{"formula": "CaAu2Al", "sg": "P63/mmc, #194", "xc": "DFT-PBEsol", "density of states within about 0.4 eV of the Fermi level [states/eV per atom]": 0.387, "shear modulus (Hill average) [GPa]": 33.75, "Young's modulus (Hill average) [GPa]": 87.10, "elastic constant C11 [GPa]": 149.0, "elastic constant C12 [GPa]": 77.69, "elastic constant C13 [GPa]": 46.87}
{"formula": "Mg2Ni3In", "sg": "P63/mmc, #194", "case": "neutral Mg-on-In antisite defect, 36-atom cell", "xc": "r2SCAN+rVV10", "density of states within about 0.4 eV of the Fermi level [states/eV per atom]": 0.661}